DFT results

polar orthorhombic (Pca21) HfO$_{2}$ with Ba on 3.12% of the cation sites and compensating vacancies on 1.56% of the O sites, (111) film with ε$_{xx}$ = ε$_{yy}$ = 0% in the film plane, one quasirandom Hf$_{31}$BaO$_{63}$ supercell, monodomain, index 1 for the long axis, index 3 for the polarization direction relative to fluorite; DFT (r2SCAN) (remark: not checked against measurements); C$_{44}$: 93 GPa; C$_{55}$: 85 GPa; C$_{66}$: 122 GPa
polar orthorhombic (Pca21) Hf0.5Zr0.5O2 with Y on 3.12% of the cation sites and Ta on 3.12% of the cation sites, stress-free, one quasi-random Hf15Zr15YTaO64 cell, single domain, axis 1 the long one and 3 along the polarization as counted from fluorite; r2SCAN+rVV10 (remark: not checked against measurements); C$_{44}$: 92 GPa; C$_{55}$: 93 GPa; C$_{66}$: 132 GPa
polar orthorhombic (Pca21) HfO2 with Pb on 9.38% of the cation sites and compensating vacancies on 4.69% of the O sites, stress-free, one quasi-random Hf29Pb3O61 cell, single domain, axis 1 the long one and 3 along the polarization as counted from fluorite; hybrid DFT (HSE06) (remark: not checked against measurements); C$_{44}$: 81 GPa; C$_{55}$: 62 GPa; C$_{66}$: 91 GPa
polar orthorhombic (Pca21) Hf0.25Zr0.75O2, stress-free, one quasi-random Zr24Hf8O64 cell, single domain, axis 1 the long one and 3 along the polarization as counted from fluorite; r2SCAN+rVV10 (remark: not checked against measurements); C$_{44}$: 91 GPa; C$_{55}$: 93 GPa; C$_{66}$: 131 GPa
polar orthorhombic (Pca21) HfO$_{2}$ with Sb on 18.8% of the cation sites and compensating vacancies on 4.69% of the O sites, σ = 0, Hf$_{26}$Sb$_{6}$O$_{61}$ SQS (one configuration), monodomain, direction 1 = longest axis, direction 3 = +P defined from the fluorite structure; hybrid DFT (HSE06) (remark: not checked against measurements); C$_{44}$: 79 GPa; C$_{55}$: 49 GPa; C$_{66}$: 93 GPa
orthorhombic (oIII, Pca2_1) HfO$_{2}$ with 1.56% of its oxygen sites left vacant without charge compensation, fully relaxed Hf$_{32}$O$_{63}$ supercell, single-domain, x_1 along the long axis and x_3 along P, with P referenced to fluorite; r2SCAN+rVV10 (remark: not checked against measurements); C$_{44}$: 99 GPa; C$_{55}$: 100 GPa; C$_{66}$: 142 GPa
polar orthorhombic (Pca21) ZrO2 with Mg on 3.12% of the cation sites and compensating vacancies on 1.56% of the O sites, (111) film at -1% biaxial strain, one quasi-random Zr31MgO63 cell, single domain, axis 1 the long one and 3 along the polarization as counted from fluorite; DFT-LDA (remark: not checked against measurements); C$_{44}$: 82 GPa; C$_{55}$: 88 GPa; C$_{66}$: 122 GPa
polar orthorhombic (Pca21) HfO$_{2}$ with C on 6.25% of the cation sites, σ = 0, Hf$_{30}$C$_{2}$O$_{64}$ SQS (one configuration), monodomain, direction 1 = longest axis, direction 3 = +P defined from the fluorite structure; DFT (PBEsol) (remark: not checked against measurements); C$_{44}$: 76 GPa; C$_{55}$: 76 GPa; C$_{66}$: 109 GPa
orthorhombic (oIII, Pca2_1) Hf$_{0.5}$Zr$_{0.5}$O$_{2}$ with 3.12% of its oxygen sites left vacant without charge compensation, (001) film with ε$_{xx}$ = ε$_{yy}$ = +2% in the film plane, one quasirandom Hf$_{16}$Zr$_{16}$O$_{62}$ supercell, monodomain, index 1 for the long axis, index 3 for the polarization direction relative to fluorite; r2SCAN+rVV10 (remark: not checked against measurements); C$_{44}$: 87 GPa; C$_{55}$: 80 GPa; C$_{66}$: 113 GPa
polar orthorhombic ZrO$_{2}$ (space group Pca2₁), (111) film, +3% biaxial strain, single domain, axis 1 = long axis, axis 3 ∥ P (fluorite reference); r2SCAN+rVV10 (remark: not checked against measurements); C$_{44}$: 74 GPa; C$_{55}$: 44 GPa; C$_{66}$: 88 GPa
polar orthorhombic (Pca21) Hf0.5Zr0.5O2 with Sc on 6.25% of the cation sites and compensating vacancies on 1.56% of the O sites, (001) film at -2% biaxial strain, one quasi-random Hf15Zr15Sc2O63 cell, single domain, axis 1 the long one and 3 along the polarization as counted from fluorite; DFT (PBEsol) (remark: not checked against measurements); C$_{44}$: 82 GPa; C$_{55}$: 91 GPa; C$_{66}$: 131 GPa
Y,Nb-codoped polar orthorhombic ZrO$_{2}$ (Pca2₁) with 6.25% Y and 6.25% Nb on the cation sites, σ = 0, Zr$_{28}$Y$_{2}$Nb$_{2}$O$_{64}$ SQS (one configuration), monodomain, direction 1 = longest axis, direction 3 = +P defined from the fluorite structure; DFT-LDA (remark: not checked against measurements); C$_{44}$: 84 GPa; C$_{55}$: 90 GPa; C$_{66}$: 127 GPa
polar orthorhombic (Pca21) HfO2 with Be on 6.25% of the cation sites and compensating vacancies on 3.12% of the O sites, stress-free, one quasi-random Hf30Be2O62 cell, single domain, axis 1 the long one and 3 along the polarization as counted from fluorite; DFT (r2SCAN) (remark: not checked against measurements); C$_{44}$: 81 GPa; C$_{55}$: 68 GPa; C$_{66}$: 103 GPa
polar orthorhombic (Pca21) HfO$_{2}$ with Sr on 6.25% of the cation sites and compensating vacancies on 3.12% of the O sites, (111) film with ε$_{xx}$ = ε$_{yy}$ = 0% in the film plane, one quasirandom Hf$_{30}$Sr$_{2}$O$_{62}$ supercell, monodomain, index 1 for the long axis, index 3 for the polarization direction relative to fluorite; DFT (PBEsol) (remark: not checked against measurements); C$_{44}$: 85 GPa; C$_{55}$: 76 GPa; C$_{66}$: 105 GPa
polar orthorhombic (Pca21) ZrO2 with Gd on 3.12% of the cation sites and Ta on 3.12% of the cation sites, stress-free, one quasi-random Zr30GdTaO64 cell, single domain, axis 1 the long one and 3 along the polarization as counted from fluorite; DFT-LDA (remark: not checked against measurements); C$_{44}$: 86 GPa; C$_{55}$: 92 GPa; C$_{66}$: 129 GPa
polar orthorhombic (Pca21) Hf$_{0.5}$Zr$_{0.5}$O$_{2}$ with Y on 6.25% of the cation sites and compensating vacancies on 1.56% of the O sites, (111) film with ε$_{xx}$ = ε$_{yy}$ = 0% in the film plane, one quasirandom Hf$_{15}$Zr$_{15}$Y$_{2}$O$_{63}$ supercell, monodomain, index 1 for the long axis, index 3 for the polarization direction relative to fluorite; DFT-LDA (remark: not checked against measurements); C$_{44}$: 85 GPa; C$_{55}$: 85 GPa; C$_{66}$: 121 GPa
Lu,Nb-codoped polar orthorhombic ZrO$_{2}$ (Pca2₁) with 3.12% Lu and 3.12% Nb on the cation sites, σ = 0, Zr$_{30}$LuNbO$_{64}$ SQS (one configuration), monodomain, direction 1 = longest axis, direction 3 = +P defined from the fluorite structure; DFT-LDA (remark: not checked against measurements); C$_{44}$: 86 GPa; C$_{55}$: 93 GPa; C$_{66}$: 130 GPa
polar orthorhombic (Pca21) Hf$_{0.5}$Zr$_{0.5}$O$_{2}$ with Sc on 12.5% of the cation sites and compensating vacancies on 3.12% of the O sites, (111) film with ε$_{xx}$ = ε$_{yy}$ = -2% in the film plane, one quasirandom Hf$_{14}$Zr$_{14}$Sc$_{4}$O$_{62}$ supercell, monodomain, index 1 for the long axis, index 3 for the polarization direction relative to fluorite; DFT (PBEsol) (remark: not checked against measurements; the polar phase is strongly distorted); C$_{44}$: 57 GPa; C$_{55}$: 58 GPa; C$_{66}$: 83 GPa
La,Ge-codoped polar orthorhombic (Pca2_1) ZrO$_{2}$ with La on 6.25% and Ge on 3.12% of the cation sites and compensating vacancies on 1.56% of the O sites, σ = 0, Zr$_{29}$La$_{2}$GeO$_{63}$ SQS (one configuration), monodomain, direction 1 = longest axis, direction 3 = +P defined from the fluorite structure; r2SCAN+rVV10 (remark: not checked against measurements); C$_{44}$: 66 GPa; C$_{55}$: 59 GPa; C$_{66}$: 90 GPa
polar orthorhombic (Pca21) HfO$_{2}$ with Eu on 12.5% of the cation sites and compensating vacancies on 3.12% of the O sites, σ = 0, Hf$_{28}$Eu$_{4}$O$_{62}$ SQS (one configuration), monodomain, direction 1 = longest axis, direction 3 = +P defined from the fluorite structure; r2SCAN+rVV10 (remark: not checked against measurements); C$_{44}$: 80 GPa; C$_{55}$: 59 GPa; C$_{66}$: 105 GPa
polar orthorhombic (Pca21) ZrO2 with Ti on 6.25% of the cation sites, (001) film at +1% biaxial strain, one quasi-random Zr30Ti2O64 cell, single domain, axis 1 the long one and 3 along the polarization as counted from fluorite; DFT-LDA (remark: not checked against measurements); C$_{44}$: 81 GPa; C$_{55}$: 74 GPa; C$_{66}$: 115 GPa
polar orthorhombic (Pca21) ZrO$_{2}$ with Ga on 6.25% of the cation sites and compensating vacancies on 1.56% of the O sites, (001) film with ε$_{xx}$ = ε$_{yy}$ = -2% in the film plane, one quasirandom Zr$_{30}$Ga$_{2}$O$_{63}$ supercell, monodomain, index 1 for the long axis, index 3 for the polarization direction relative to fluorite; DFT (PBEsol) (remark: not checked against measurements); C$_{44}$: 68 GPa; C$_{55}$: 69 GPa; C$_{66}$: 113 GPa
polar orthorhombic (Pca21) HfO2 with Si on 6.25% of the cation sites, stress-free, one quasi-random Hf30Si2O64 cell, single domain, axis 1 the long one and 3 along the polarization as counted from fluorite; DFT (PBEsol) (remark: not checked against measurements); C$_{44}$: 82 GPa; C$_{55}$: 48 GPa; C$_{66}$: 99 GPa
polar orthorhombic (Pca21) HfO$_{2}$ with Te on 3.12% of the cation sites, σ = 0, Hf$_{31}$TeO$_{64}$ SQS (one configuration), monodomain, direction 1 = longest axis, direction 3 = +P defined from the fluorite structure; DFT (r2SCAN) (remark: not checked against measurements); C$_{44}$: 96 GPa; C$_{55}$: 93 GPa; C$_{66}$: 132 GPa